Simulation summary

| compound | space group | case | theory | average DOS within approximately ±0.4 eV of the Fermi level [states/eV per atom] |
|---|---|---|---|---|
| Hf4ZrS8Te2 | P3m1, No. 156 | neutral V_Te center (next to 3 Zr), periodic cell with 45 atoms | r2SCAN+D3(BJ) | 0.283 |